The reaction Hf* + 4 F* + 3 H2O(g) → Hf vacancy + HfF(OH)3(g) + 3 HF(g) at a top Hf atom (originally bonded to 6 F) on HfF4(100) surface (1.52 nm² cell) was studied in ωB97M-V//r2SCAN+rVV10 (remark: r2SCAN+rVV10 missed its lab check on which materials etch), where its total reaction energy per atom removed equals 5.19 eV.
Within HSE06-D3(BJ)//r2SCAN+rVV10, the reaction Al* + 3 F* + Hdmae(g) → Al vacancy + AlF2(dmae)(g) + HF(g) (dmae = 2-dimethylaminoethoxide) at a top Al atom (originally bonded to 6 F) on six-coordinate site of α-AlF3(01-12) (1.92 nm² cell) (remark: r2SCAN+rVV10 missed its lab check on which materials etch) is found to have a total reaction energy per atom removed of 4.42 eV.
The reaction In* + 3 F* + 3 H2O(g) → In vacancy + In(OH)3(g) + 3 HF(g) at a top In atom (originally bonded to 6 F) on InF3(01-12) surface (1.17 nm² cell) was studied in r2SCAN+rVV10 (remark: this method missed its lab check on which materials etch), where its total reaction energy per atom removed equals 5.97 eV.
The reaction Hf* + 4 F* + Hacnac(g) → Hf vacancy + HfF3(acnac)(g) + HF(g) (acnac = 4-iminopent-2-en-2-olate) at a top Hf atom (originally bonded to 6 F; already out on the surface, 6.3 Å from its lattice site) on fluorinated monoclinic HfO2(-111), with 18.3 F per nm² (in a rebuilt form of the surface, 1.31 nm² cell) was studied in RPBE//r2SCAN+rVV10 (remark: r2SCAN+rVV10 missed its lab check on which materials etch; the surface has many rebuilt forms, and lower ones may exist; the surface is metastable, as it has a lower form), where its total reaction energy per atom removed equals 1.01 eV.